Within r2SCAN+rVV10, MeNH2 adsorbed on hydroxylated anatase TiO2(001), with 4.7 terminal OH per nm² (coverage 0.78 per nm², intact) (remark: the real surface's reconstruction is left out; at best metastable, as a reacted form is lower in r2SCAN+rVV10) is found to have a shortest bond from adsorbate N to surface Ti of 2.24 Å, a largest change in C-N bond length on adsorption of 0.010 Å, a largest change in C-H bond length on adsorption of -0.008 Å and a largest change in N-H bond length on adsorption of 0.004 Å.